{"compound": "hydroxylated alpha-Al2O3 (0001) carrying 15.3 × 10¹⁴ bridging OH/cm²", "system": "band of the symmetric Hf-O stretch of O bonded to two Al and Hf (mixed with the skeletal bend at Al bonded to six O; bend of OH bonded to two Al and Hf; one mode per cell) at the reacting site before the step O-H* + (O)2HfCl2* → (O)3HfCl* + HCl (earlier: HfCl4 binds at O-H and loses Cl as HCl, then the grafted group loses Cl as HCl to another O-H), 1.4 nm² per periodic cell", "method": "rev-vdW-DF2", "average bond length for the stretching mode [Å]": 1.909}
{"compound": "Mn substituting for Ni at the Σ5 (210)[001] symmetric tilt grain boundary in CsCl-type NiAl", "system": "one solute atom per 0.73 nm²", "method": "DFT (PBEsol)", "remark": "not checked against measurements", "segregation energy at the most stable site, relative to a substitutional site in bulk NiAl (negative = favorable segregation) [eV]": -0.20}
{"compound": "hydroxylated monoclinic HfO2(-111), with 2.3 terminal OH and 2.3 bridging OH per nm²", "system": "C atom (in C11H19O2; bonded to H and 2 C) of reacted 2,2,6,6-tetramethyl-3,5-heptanedione (enol) (split into C11H19O2 (on Hf) and H (on O)), coverage 0.57 per nm²", "method": "r2SCAN+rVV10", "remark": "other products may be lower", "carbon–hydrogen bond length [Å]": 1.08, "length of the shortest carbon–carbon bond [Å]": 1.39, "longest C–C bond length [Å]": 1.41, "z coordinate relative to the highest non-hydrogen atom of the slab without adsorbate [Å]": 2.3}
{"compound": "heavily beryllium-doped BAs (F-43m, 2.3×10²¹ dopant atoms/cm³ on 6.25% of the boron sites)", "system": "neutral dopants in a periodic supercell, undoped r2SCAN lattice parameters, without SOC", "method": "HSE06 on r2SCAN geometries", "remark": "not checked against measurements", "doping-induced valence band edge shift (aligned at the host cores) [eV]": 0.308, "retained spectral weight at the valence band maximum (VBM) [%]": 95, "Be contribution to the valence band maximum [%]": 4.0, "conduction-band shift ΔE_c relative to the undoped crystal, aligned at the host cores [eV]": 0.158, "spectral weight P_Km(k) of the conduction band edge state [%]": 98, "proportion of the CBM wavefunction residing on Be [%]": 1.8}
{"compound": "N adatom on freestanding monolayer 1T-HfSe2", "method": "r2SCAN+rVV10", "remark": "the same atoms are lower as another defect; not checked against measurements", "binding energy of the free neutral atom to the sheet (positive if bound) [eV]": 1.66}
{"compound": "amorphous In-Ga-Zn-O (In:Ga:Zn = 2:3:1)", "system": "O atom (bonded to 1 In and 3 Ga; 3.67 Å from the defect) at an O vacancy with one H 3.0 Å away (charge -1; as H on metal; the missing O was bonded to 2 Ga and 1 Zn; the metals nearest to the vacant site are Zn at 1.8 Å, In at 2.0 Å, In at 2.5 Å, Ga at 3.3 Å and Ga at 3.5 Å)", "method": "LAK on r2SCAN geometries", "remark": "such values missed their lab check; a learned potential made the glass; metals trap two of the electrons, and in HSE06 such forms are almost never as stable as charge +1; includes a lasting rearrangement of the glass", "nuclear quadrupole coupling constant C_Q of ¹⁷O [MHz]": 3.60}
{"compound": "a-Ga-Zn-O (cation ratio Ga:Zn = 1:5)", "system": "O atom (bonded to 4 Zn; 3.89 Å from the defect) at an O vacancy holding two H (charge 0; as two H on metals; the missing O was bonded to 4 Zn; nearest metals Zn at 1.6 Å, Zn at 2.1 Å, Zn at 2.1 Å, Zn at 2.7 Å and Zn at 3.5 Å)", "method": "LAK on r2SCAN geometries", "remark": "such values missed their lab check; a learned potential made the glass; includes a lasting rearrangement of the glass", "nuclear quadrupole coupling constant C_Q of ¹⁷O [MHz]": 1.69}
{"compound": "clean (111) surface of rhodium", "system": "surface Rh atom (bonded to H and 9 Rh; level with the adsorbate-free surface's top heavy atom; one of 2 alike) beside the adsorbed product of the step NH2* → NH* + H* (earlier: NH2 is adsorbed alone), surface coverage 1.01 nm⁻²", "method": "PBEsol ΔSCF on r2SCAN+rVV10 geometries", "remark": "the product may have lower forms", "E_B(Rh 3d5/2) (E_F = 0, calibrated to one experimental line) [eV]": 306.82, "ΔE_B(Rh 3d5/2) relative to the substrate line [eV]": -0.40}
{"compound": "the gas-phase protolysis Pt(CH3O)(CH3)(CO)2 + CH3OH → Pt(CH3O)2(CO)2 + CH4", "method": "PBE0-D3(BJ)//ωB97X-D3(BJ)", "remark": "the same calculation in ωB97M-V missed its lab check on transition metals' reaction enthalpies", "Δ_rH(298 K) [kJ/mol]": 1.7}
{"compound": "amorphous Ga2O3", "system": "O atom (bonded to 3 Ga; 3.21 Å from the defect) at an O vacancy (charge +2; the missing O was bonded to 3 Ga; nearest metals Ga at 1.6 Å, Ga at 2.1 Å, Ga at 2.2 Å, Ga at 3.1 Å and Ga at 3.3 Å)", "method": "LAK on r2SCAN geometries", "remark": "such values missed their lab check; a learned potential made the glass; includes a lasting rearrangement of the glass", "nuclear quadrupole coupling constant C_Q of ¹⁷O [MHz]": 5.24}
{"compound": "product adduct of the vapor-phase abstraction step ReF6 + CH3 → ReF5 + CH3F", "system": "spin multiplicity 3", "method": "ωB97X-V", "r(Re–F) of the scissile bond [Å]": 2.18, "Mayer bond order of the reaction's scissile Re–F bond": 0.27, "distance between the C and F atoms that become bonded in the reaction [Å]": 1.45, "Mayer bond order (MBO) of the C–F bond created during the reaction": 0.71}
{"compound": "dimerized Ge(100) (2×1) fully covered by SH/H pairs, one per dimer, with the SH groups in line along one side of the row", "system": "adsorbed product of the step S-H* + SiH3(NiPr2) → S-SiH3* + HNiPr2, surface coverage 0.78 nm⁻²", "method": "r2SCAN on r2SCAN+rVV10 geometries", "remark": "the product may have lower forms", "adsorbate-induced vacuum level shift relative to the adsorbate-free surface [eV]": -0.04}
{"compound": "hexagonal La2O3(0001) dosed from the pristine state to 5.8 adsorbed HCl per nm²", "system": "removal of one surface atom as LaCl3(g), 1.20 nm² slab cell", "method": "HSE06//r2SCAN+rVV10", "remark": "not checked against measurements; a rebuilt layer, which a real surface needn't reach; an upper bound", "removal energy at the easiest site found, with any ligands taken from the surface [eV]": 4.59}
{"compound": "α-cristobalite SiO2(101) with 4.9 single silanols per nm²", "system": "C atom (bonded to 3 C and Al; one of 3 alike) of intact adsorbed Al(tBu)3, coverage 0.61 per nm²", "method": "r2SCAN on r2SCAN+rVV10 geometries", "ground-state Bader charge of C [e]": -0.51, "Bader charge on C in the core-hole state, including the charge of the hole [e]": -1.20, "ΔN_Bader of the adsorbate (core-hole state minus ground state, overestimates charge transfer)": 0.06, "spread of initial-state C 1s binding-energy shifts over like sites (maximum minus minimum) [eV]": 0.17}
{"compound": "AlBr2(ads) → AlBr(ads) + Br(ads) on the W(110) surface", "method": "harmonic transition-state theory on rev-vdW-DF2", "remark": "this method missed its lab check on barriers; a bond is so stretched that an adsorbate may be little more than its pieces", "log10(k_f/s⁻¹) at 200 °C": 12.2, "log10(k_f/s⁻¹) at 300 °C": 12.3, "log10(k_f/s⁻¹) at 400 °C": 12.3}
{"compound": "initially bare Si(111), with adatoms and rest atoms (2×2), after adsorbing 3.9 Cl per nm²", "system": "reaction HCl(g) → Cl(surface) + 1/2 H2(g), 1.53 nm² cell", "method": "rev-vdW-DF2//r2SCAN+rVV10", "remark": "r2SCAN+rVV10 missed its lab check on metals", "mean ΔE_rxn from zero up to this coverage [eV]": -1.70}
{"compound": "GaN", "system": "phosphorus–vacancy defect pair (PN–VN), charge 0, Cs symmetry, local vibrational mode: the highest of 3, mainly a stretch of Ga-P, in a phonon gap", "method": "RPBE at r2SCAN's lattice", "remark": "its lab check passed, but had no case like this", "harmonic frequency [cm^-1]": 460}
{"compound": "(0001) surface of β-Si3N4 bearing 6.0 NH2 and 6.0 NH per square nanometer", "system": "band of the antisymmetric Si-N stretch of NH2 bonded to two Si (mixed with the bend of NH bonded to two Si; 2 modes per cell) at the reacting site after the step N-MoF5* + NH3 → N-MoF4(NH2)* + HF (earlier: MoF6 binds at N-H and loses F as HF; one surface proton had also moved), 1.5 nm² per periodic cell", "method": "r2SCAN+rVV10", "remark": "the product may have lower forms; less sure, as it couples to atoms that were held", "share of the assigned vibration in the band [%]": 41}
{"compound": "IrAl", "space_group": "Pm-3m", "system": "K migration by the vacancy mechanism, on Ir's site, paired with a vacancy of Ir", "method": "RPBE on r2SCAN geometries", "remark": "not checked against measurements; an upper bound; activation energies built on it missed their lab check", "migration barrier in all three dimensions [eV]": 4.19, "peak energy of the highest impurity–vacancy exchange step, measured from the most strongly bound impurity–vacancy pair [eV]": 0.87}
{"compound": "the gas-phase protolysis Si(CH3)2(N(CH3)2)(NH2) + NH3 → Si(CH3)(N(CH3)2)(NH2)2 + CH4", "method": "PBE0-D3(BJ)//ωB97X-D3(BJ)", "Δ_rH(298 K) [kJ/mol]": -65.1}
{"compound": "Ti2AlN", "space_group": "P63/mmc", "system": "rhodium substitutional on nitrogen (RhN)", "method": "r2SCAN meta-GGA", "QTAIM atomic charge q(Rh) [e]": -2.48, "local magnetic moment on Rh [Bohr magnetons]": 0, "relaxation volume ΔV_rel [Å^3]": 23.0, "nearest Rh–Ti separation [Å]": 2.20, "nearest Rh–Al separation [Å]": 2.69}
{"compound": "monoclinic ZrO2", "system": "magnesium–silicon defect pair (MgZr–SiZr), charge -2, atom: O with 1 Si at 1.64 Å, 1 Mg at 2.01 Å and 1 Zr at 2.07 Å, 1.6 Å from the defect", "method": "HSE06 ΔSCF on r2SCAN geometries", "remark": "such values missed their lab check", "O 1s core-level shift relative to the same site in the perfect crystal [eV]": 0.33, "O 1s XPS chemical shift vs. the mean of all oxygen sites in the defect-free crystal [eV]": 0.08}
{"compound": "interstitial O near the interface of HfO2/SiO2 on Si(001)", "system": "2.7 Å into the amorphous SiO2 from interface 2, the first interface of SiO2 with HfO2, bonded to 2 Si at charge -1, bonded to 2 Si at charge -2", "method": "TASK", "remark": "one site in one model; its rebonding leaves an atom further out short of a bond; not converged with the cell's size; the same calculation in HSE06 missed its lab check", "E_t − E_v (-1/-2), Si [eV]": 0.80}
{"compound": "V_O centre in the near-interface region of the Al2O3/4H-SiC(0001) system", "system": "0.5 Å into the amorphous Al2O3 from interface 2, the C face, (000-1), of 4H-SiC against Al2O3, total charge +1, reaction: H in the O vacancy → the vacancy + H on a nearby anion", "method": "HISS + transition-state theory with a kT/h prefactor", "remark": "one path at one site in one model; the reactants have a lower arrangement; not checked against measurements", "base-10 logarithm of the zero-point-corrected forward rate in s⁻¹ at 125 °C": -19.4, "base-10 logarithm of the zero-point-corrected forward rate in s⁻¹ at 400 °C": -6.0}